Computed values

crystal  space group  case  theory  remark  result
Pca2₁ HfO₂ with Y on 6.25% and V on 6.25% of the cation sites  -  no applied stress, one SQS realization with cell contents Hf₂₈Y₂V₂O₆₄  PBEsol  not checked against measurements  cell length a 5.260 Å; b-axis length 5.017 Å; unit-cell parameter c 5.057 Å
one Se atom on free-standing graphene with a divacancy rebuilt as three pentagons and three heptagons  -  -  transition-state theory on RPBE-D3(0) on r²SCAN+rVV10 geometries  not checked against measurements; bonds of the sheet break open; the atom probably desorbs more easily than it passes; rough, by a factor of ten or more; no tunnelling  log10 of the jump frequency in s⁻¹ from the landing site over the through-membrane barrier at 25 °C -71.6; log10 of the jump frequency in s⁻¹ from the landing site over the through-membrane barrier at 400 °C -25.4
an SnS-type monolayer of SiGeSeTe (Si and Se above, Ge and Te below)  -  relaxed from a polar start  HSE06 on r²SCAN+rVV10 geometries  not checked against measurements; another form is lower than the polar one  calculated energy gap 1.31 eV
diamond cubic Si  Fd3̄m  pair made of interstitial C and Al on a lattice site (Cᵢ–Al_Si), overall spin moment 0 μB when the defect charge is +1, 1 μB when it is 0, metastable arrangement when it is +1  HISS  the same atoms are lower as another defect; one charge would lose its carrier to a band; such values missed their lab check  energy released on relaxing charge state +1 from the equilibrium geometry of charge state 0 to its own 0.08 eV; Huang–Rhys factor on the q = +1 potential energy surface, starting from the q = 0 structure 3.8; effective harmonic phonon energy of the q = +1 potential energy curve in the +1/0 configuration coordinate diagram 21 meV; energy released on relaxing charge state 0 from the equilibrium geometry of charge state +1 to its own 0.10 eV; Huang–Rhys factor on the q = 0 potential energy surface, starting from the q = +1 structure 4.2; effective harmonic phonon energy of the q = 0 potential energy curve in the +1/0 configuration coordinate diagram 23 meV
amorphous Hf₀.₅Zr₀.₅O₂/amorphous SiO₂ heterostructure  -  Zr atom (bonded to 6 O at 2.03 to 2.49 Å; 3.9 Å from the defect's centre; 6.0 Å into the amorphous Hf0.5Zr0.5O2 from the interface) at interstitial H (charge +2; spin moment 1 μB; 5.0 Å into the amorphous Hf0.5Zr0.5O2 from the interface) in a stack  HSE06 ΔSCF  atoms' shifts narrowly missed their lab check; one small model of the interface; the mean of any spin-split line  Zr 3d core-electron binding energy shift (ΔCEBE), zeroed at the interior average of the amorphous Hf₀.₅Zr₀.₅O₂ film without the defect 0.54 eV
zinc-blende Si₀.₅Ge₀.₅  -  Pd replacing Si (Pd_Si), an ordered alloy, charge -1, spin 1/2, about C1 symmetry, nucleus: Pd with 4 Ge at 2.39 to 2.42 Å, part of the defect and with the most spin  r²SCAN on HSE06 geometries  not the lowest state that a search found; the ground state is unsure; sensitive to the k-mesh  spin density integrated over the atom's Voronoi cell 0.223 electrons
pristine NiAl(110)  -  ordered monolayer of the phosphonic acid C11H26NO3P (R-PO(OH)2 → RPO3H* + ½ H2, R = 11-aminoundecyl), surface density 4.33 molecules per nm², 1 in each cell  optB88-vdW on rev-vdW-DF2 geometries  not checked against measurements  per-molecule reaction energy ΔE_r (from the uncoated surface and gaseous reactant, ΔE_r < 0 favorable) -3.86 eV
amorphous In-Ga-Zn-O (In:Ga:Zn = 2:3:1)  -  O atom (bonded to 1 Ga and 2 Zn at 1.83 to 1.93 Å), pristine structure from quench run 4  r2SCAN  such values missed their lab check; a learned potential made the glass  ¹⁷O C_Q 5.34 MHz; EFG tensor asymmetry 0.13
TiC  Fm3̄m  Fe replacing Ti (Fe_Ti)  optB86b-vdW on r²SCAN geometries  not checked against measurements  defect formation energy of dissolved Fe, chemical potentials fixed by bulk Fe and bulk Ti 3.54 eV
Ru(0001) (clean)  -  band of the rock of CH2 bonded to three Ru (mixed with the wag of CH2 bonded to three Ru; one mode per cell) at the reacting site after the step Me* → CH2* + H* (earlier: Me is adsorbed alone), lateral cell size 1.0 nm²  PBEsol  such values missed their lab check in r2SCAN+rVV10; the product may have lower forms  wave number (harmonic) 677 1/cm
elementary step MoOCl₄* → MoCl₄* + O* on CH₃-covered Mo(321) with 7.2 preadsorbed CH₃ per nm²  -  simulation cell of 1.11 nm² in the surface plane  RPBE//rev-vdW-DF2  the barrier may be too high, as the path starts above the reactants' lowest state; the layer rearranges into a higher form than its reference, and a lower one may exist; the search may have missed a lower arrangement of the layer; the clean surface's value is doubtful  transition-state energy relative to that on the clean surface, both referenced to the gas phase 6.05 eV
gaseous EtCOOH  -  name: propionic acid  binary-encounter-Bethe (BEB) theory on G0W0 levels//ωB97X-D3(BJ)  not checked against measurements  electron ionization (EI) cross-section peak energy 85 eV
amorphous indium gallium oxide with an atomic In:Ga ratio of 2:1  -  random atom, defectless  LAK ΔSCF on r²SCAN geometries  not checked against measurements; a learned potential made the glass  average O 1s chemical shift for oxygen bonded to 3 In (7 sites, relative to the mean oxygen binding energy in the defect-free film) -0.49 eV; average O 1s BE shift for the 18 sites with 3 In and 1 Ga nearest neighbors (vs. the O mean in the defect-free film) 0.07 eV; average O 1s chemical shift for oxygen bonded to 4 In (12 sites, relative to the mean oxygen binding energy in the defect-free film) -0.09 eV; average O 1s BE shift for the 6 sites with 1 In and 2 Ga nearest neighbors (vs. the O mean in the defect-free film) 0.19 eV
Ir(CH₂CHCH₂)(CO)₃* → Ir(CO)₃* + CH₂CHCH₂* on Ir(211) precovered with 5.5 H atoms/nm²  -  simulation cell of 1.82 nm² in the surface plane  rev-vdW-DF2  this method missed its lab check on clean surfaces' barriers; the barrier may be far too high, as the path may not begin at the reactant's lowest pose  transition-state energy relative to the gas-phase reactant -2.73 eV; transition-state energy relative to that on the clean surface, both referenced to the gas phase 1.04 eV
reaction AlCl* + H* → Al* + HCl* on Al/Cu-terminated η2-CuAl(001) (axes b < c < a)  -  -  RPBE//rev-vdW-DF2  this method puts whole depositions too far uphill  reaction energy at infinite separation of the adsorbed species 1.46 eV
the aqueous cleavage of the Ge-Si bond of Ge(SiH3)(OH)2-SiH3 (a cluster model of SiGe) by HF  -  1 further explicit water, etchant at 1 mol/L, direct path with no adduct  r²SCAN-D4/SMD//B3LYP-D4  this method missed its lab check; ωB97M-V's barriers for Ge and SiGe are far above those from measured etch rates  Gibbs energy of activation at 25 °C taken as the largest increase from the reactants or any preceding minimum 168.5 kJ/mol; log10 of the reaction rate per bond in 1/s from the Eyring equation at 25 °C with 1 M etchant -16.7